Computed values

Calculations on randomly placed Al vacancies in Ru-Al compound RuAl in Pm3̄m (6.1 per 100 lattice sites, or 12% of the Al sites, begun with parallel moments) with DFT (PBEsol) (remark: relaxed without spin) yield a mean size of an atom's magnetic moment of 0.00 μB and a largest size of an atom's magnetic moment of 0.00 μB.

Calculations on randomly placed Os atoms on Si sites in osmium silicide OsSi in Pm3̄m (6.1 per 100 lattice sites, or 12% of the Si sites, begun with parallel moments) with r2SCAN on PBEsol geometries (remark: this functional tends to overestimate metals' moments; relaxed without spin) yield a mean size of an atom's magnetic moment of 0.01 μB and a largest size of an atom's magnetic moment of 1.20 μB.

With LDA on PBEsol geometries, we obtain for randomly placed Co atoms on Al sites in Al in Fm3̄m (2.9 per 100 lattice sites, begun with parallel moments) a mean size of an atom's magnetic moment of 0.00 μB and a largest size of an atom's magnetic moment of 0.00 μB.

With r2SCAN on PBEsol geometries, we obtain for randomly placed Ti atoms on Al sites in Al-Ti compound Al₃Ti in I4/mmm (D022 structure, 12.0 per 100 lattice sites, or 16% of the Al sites, begun with parallel moments) (remark: from only two cells; this functional tends to overestimate metals' moments; relaxed without spin) a mean size of an atom's magnetic moment of 0.08 μB and a largest size of an atom's magnetic moment of 0.60 μB.

With r2SCAN on PBEsol geometries, we obtain for Co₆₅Ti₃₅ in amorphous form (melt-quenched, begun with parallel moments) (remark: some moments ended antiparallel, which may not be the lowest order; this functional tends to overestimate metals' moments; a learned potential made the glass) a mean size of an atom's magnetic moment of 0.90 μB and a largest size of an atom's magnetic moment of 1.80 μB.